Compound	Symmetry	Case	Theory	Remark	Result	experiment
ZrTiH2	Pmmm	neutral Zr vacancy, 32-atom cell, from the pure elements	MACE-MPA-0 (machine-learned potential)	-	formation energy 2.07 eV	-
orthorhombic Mg2ZnO3(001) surface	No. 71	9.1-Å-thick slab	r²SCAN	-	EA 2.55 eV	-
orthorhombic Al7GaP4As4	No. 25	Ge_As defect (next to 4 Al), x_Ge = 12.5%	optB88-vdW	-	calculated maximum bandgap in the neighbourhood of the Fermi energy 1.077 eV; calculated occupied-unoccupied gap 0.000 eV	-
In3Ga3As5Sb	P3m1	-	r²SCAN	-	cell parameter a 4.215 Å; lattice parameter c 20.80 Å	-
monoclinic AlPO4 (aluminium phosphate)	No. 4	-	PBE	-	heat of formation -2.56 eV/atom	AlPO4 (phase not stated): formation enthalpy = -1733.8 kJ/mol (single crystal, 298 K)
monoclinic ordered AlP0.5As0.5	No. 6	Te_As defect (site 2 of 3), substituted fraction x = 1/6	PBE	-	substitution energy 1.24 eV	-
TiN (titanium mononitride)	-	(110)-oriented surface, 9.0-Å-thick slab	PBEsol	-	workfunction 3.19 eV	TiN (Fm-3m): work function = 4.7 eV
Ga4AlSb5	R3m	-	PET-MAD-S 1.6 (machine-learned potential)	-	heat of formation -0.24 eV/atom	-
NbS2I2	-	Te_I defect in a sheet, x_Te = 8.33%	LDA	-	EA 5.34 eV	-
TaWSe4	P-6m2	Sc substituting for Ta, 1 in 4	PBE+D3(BJ)	-	cell parameter a 3.389 Å; lattice parameter c 12.51 Å; average distance from the impurity site to the 6 nearest atoms 2.635 Å; ΔV/V (per-atom volumes) 1.284 %	-
tetragonal ordered In0.5Ga0.5Se	No. 123	-	PBEsol	-	cell parameter a 3.994 Å; lattice parameter c 5.626 Å	-
monoclinic ordered Sc0.5In0.5N	No. 10	-	PBEsol	-	electron effective mass m* 0.42 mₑ	-
KTiZr2O6	Amm2	-	PBEsol	-	density ρ 3.188 g cm⁻³; ⟨d_NN⟩ 2.006 Å; cell parameter a 7.279 Å; b-axis lattice constant 5.894 Å; lattice parameter c 8.874 Å; average bond length from Zr to its 4 closest atoms 1.982 Å	-
CdZn4S5	R3m	(11-20) surface, 5.8 Å film	r²SCAN	doubtful: it includes the strain energy of another functional's geometry	surface energy per unit area 0.53 J/m2	-
Ti3W2Al11	P4mm	Sn substituting for Al (site 1 of 7), 9.09% Sn	PBEsol	-	cell parameter a 3.882 Å; lattice parameter c 16.59 Å; average distance from the impurity site to the 12 nearest atoms 2.866 Å; ΔV/V (per-atom volumes) 2.806 %	-
rhombohedral ordered Ge0.5Si0.5C(11-20) surface	No. 160	6.3-Å-thick slab	AM05	doubtful: it includes the strain energy of another functional's geometry	surface energy per unit area 2.11 J/m2	-
tetragonal Li5CuO2S	No. 123	N_S defect, substituted fraction x = 1/4	PBE	doubtful	total magnetic moment per cell 1 μB	-
trigonal GaVC2	No. 156	-	PBEsol	-	minimum optical phonon frequency ω_min at the Γ point (imaginary modes negative) 68.54 cm⁻¹	-
trigonal YBr (yttrium monobromide)	No. 164	La_Y defect, x_La = 12.5%	r2SCAN+D3(BJ)	-	lattice parameter c 10.03 Å	-
NiPdGeSi	Pm	-	PET-OMat-S (machine-learned potential)	-	heat of formation -0.37 eV/atom	-
WMo	Pmm2	(010) surface, 11.1 Å film	PBEsol	-	workfunction 4.72 eV	-
rhombohedral AuInSn(0001) surface	No. 166	22.9-Å-thick slab	r²SCAN	-	workfunction 4.32 eV	-
Ge3Si11	Cm	neutral Ge vacancy (site 2 of 3), 56-atom cell, Ge-rich	PBE	doubtful: it includes the strain energy of another functional's geometry	formation energy 2.86 eV	-
cubic ordered Sn0.25Si0.75C	No. 215	-	LDA	-	density ρ 4.570 g cm⁻³; ⟨d_NN⟩ 1.929 Å; cell parameter a 4.501 Å; average bond length from Si to its 4 closest atoms 1.906 Å; average bond length from Sn to its 4 closest atoms 2.092 Å	-